{"compound": "Co1 Li2 Mn1 O4", "space_group": "I-4m2", "method": "PW91", "enthalpy of formation [eV/atom]": -1.7}
{"compound": "Br4 Fe1 Ni1", "space_group": "C2/m", "method": "vdW-DF-cx", "remark": "doubtful: it includes the strain energy of another functional's geometry", "enthalpy of formation [eV/atom]": -0.7}
{"compound": "SnHfSi2Se8", "space_group": "Pmmm", "method": "GGA-PBE", "enthalpy of formation [eV/atom]": -0.3}
{"compound": "C1 N1 V1 W1", "space_group": "P3m1", "method": "r²SCAN", "remark": "doubtful: it includes the strain energy of another functional's geometry", "enthalpy of formation [eV/atom]": -0.7}
{"compound": "S3 Se1 Sn1 Ta1", "space_group": "P3m1", "method": "PBE+rVV10L", "remark": "doubtful: it includes the strain energy of another functional's geometry", "enthalpy of formation [eV/atom]": -0.7}
{"compound": "Al3 As1 P2", "space_group": "I-4m2", "method": "DFT-LDA", "enthalpy of formation [eV/atom]": -0.6}
{"compound": "O12 Te3 W1", "space_group": "Pmm2", "method": "r2SCAN+rVV10", "enthalpy of formation [eV/atom]": -1.0}
{"compound": "Si3C2Ge", "space_group": "P3m1", "method": "DFT-LDA", "remark": "doubtful: it includes the strain energy of another functional's geometry", "enthalpy of formation [eV/atom]": 0.1}
{"compound": "InGa2AlO6", "space_group": "Cm", "method": "MACE-MPA-0 (machine-learned potential)", "enthalpy of formation [eV/atom]": -2.2}
{"compound": "Au1 Sc1 Zn2", "space_group": "Fm-3m", "method": "DFT-LDA", "enthalpy of formation [eV/atom]": -0.5}
{"compound": "ordered InTe0.125S0.375Se0.5", "space_group": "P3m1", "method": "DFT-LDA", "remark": "doubtful: it includes the strain energy of another functional's geometry", "enthalpy of formation [eV/atom]": -0.5}
{"compound": "PbSiCSn", "space_group": "Pmn21", "method": "DFT-LDA", "remark": "doubtful: it includes the strain energy of another functional's geometry", "enthalpy of formation [eV/atom]": 0.3}
{"compound": "F2 N2 Sr2 Ti1", "space_group": "I4/mmm", "method": "SevenNet-0 (machine-learned potential)", "enthalpy of formation [eV/atom]": -2.2}
{"compound": "CuAlTe2", "space_group": "Amm2", "method": "WC", "remark": "doubtful: it includes the strain energy of another functional's geometry", "enthalpy of formation [eV/atom]": -0.1}
{"compound": "Ca2TiMnO6", "space_group": "P4/mmm", "method": "AM05", "remark": "not the ground state; doubtful: it includes the strain energy of another functional's geometry", "enthalpy of formation [eV/atom]": -2.8}
{"compound": "N3 Ta1 W2", "space_group": "R32", "method": "GGA-PBE", "remark": "doubtful: it includes the strain energy of another functional's geometry", "enthalpy of formation [eV/atom]": -0.5}
{"compound": "Re1 S2 Te2 W1", "space_group": "P-6m2", "method": "rev-vdW-DF2", "remark": "doubtful: it includes the strain energy of another functional's geometry", "enthalpy of formation [eV/atom]": -0.2}
{"compound": "Al4 Cu3 Pt1", "space_group": "P4/mmm", "method": "PET-MAD-S 1.6 (machine-learned potential)", "enthalpy of formation [eV/atom]": -0.4}
{"compound": "scandium orthoniobate", "space_group": "Cmmm", "method": "MACE-MPA-0+D3(BJ) (machine-learned potential)", "enthalpy of formation [eV/atom]": -3.2}
{"compound": "BaPtSn", "space_group": "P-6m2", "method": "PET-MAD-S 1.6 (machine-learned potential)", "enthalpy of formation [eV/atom]": -0.9}
{"compound": "Al1 O6 Sb2 Sc1", "space_group": "C2/m", "method": "r²SCAN", "remark": "doubtful: it includes the strain energy of another functional's geometry", "enthalpy of formation [eV/atom]": -2.2}
{"compound": "Eu12 Ge1 Pd6", "space_group": "Im-3", "method": "PBE+U", "enthalpy of formation [eV/atom]": -0.5}
{"compound": "Se1 Te1 Ti1", "space_group": "P-6m2", "method": "r2SCAN+rVV10", "enthalpy of formation [eV/atom]": -0.9}
{"compound": "Al1 Zn2 Zr1", "space_group": "P4/mmm", "method": "GGA-PBE", "enthalpy of formation [eV/atom]": -0.4}